First-principles data

r2SCAN gives Na₃Cu₂GaO₆ [C2/m] a magnetic moment per atom of 0.00 μB per atom. r2SCAN+U gives Tm₂CuO₄ [Cmce] (remark: 4f moments left out) a magnetic moment per atom of 0.00 μB per atom. r2SCAN predicts that antiperovskite La₃AlN has a magnetic moment per atom of 0.00 μB per atom. r2SCAN predicts that MgGeSi [Cmcm] has a magnetic moment per atom of 0.00 μB per atom.